When an adsorbed W monomer on Au(111) stretched biaxially by 3% is calculated with r2SCAN+rVV10 (remark: the adatom is metastable, as it's lower once it enters or rearranges the surface), the place-exchange energy with a surface atom is -1.635 eV.
We ran r2SCAN+rVV10 on a single Nb adatom on Pt(100) (remark: the adatom is metastable, as it's lower once it enters or rearranges the surface) and found that its place-exchange energy with a surface atom is -0.634 eV.